Simulation summary

Crystal; Symmetry; System; Functional; Computed band gap [eV]
AsBa4Hg2P3; P1; Cm-ordered, unlike-pair fraction 44%; HSE06; 0.83
thoreaulite (O6SnTa2); -; -; HSE06; 3.13
LaPtAl; C2/m; -; r²SCAN+rVV10; 0.00
Co2Mg3Y2; Cmmm; under +3.6% shear between [100] and [010]; r²SCAN+rVV10; 0.00
BIn2LaMn2; P4/mmm; -; r²SCAN+SOC; 0.00
Ca2FeRu3Si2P2; Ima2; -; PBEsol+DMFT; 0.00
AgAuIn2Pd2; P3m1; (0001) plane strained biaxially by +2%; TM; 0.00
BiOPSr4; I4mm; -; WC; 1.06